Crystal, Method, Remark, Result
cubic InSb(100)/cubic BaSnO3(100), r²SCAN+rVV10 with HSE06 band edges, -, valence band step from BaSnO3 to InSb 2.83 eV; conduction band step from BaSnO3 to InSb 0.33 eV
InP(110) covered by La2Ni3, r²SCAN with HSE06 band edges, this method failed its lab check, n-type barrier height 0.36 eV; p-type barrier height 0.98 eV
P43212 Cu2S(100) on Pnma MoO3(100), r²SCAN+rVV10, -, work of separation W_sep 0.47 J/m^2; minimum interfacial distance 1.92 Å; interfacial dipole energy -1.45 eV
"Zn0.875Mg0.125S0.4375Se0.5625/Ge interface, (110) orientation, at the in-plane lattice constant of GaAs", HSE06 + SOC, -, valence band step from Ge to Zn0.875Mg0.125S0.4375Se0.5625 -1.810 eV; computed band gap of Zn0.875Mg0.125S0.4375Se0.5625 2.596 eV; computed band gap of Ge 0.711 eV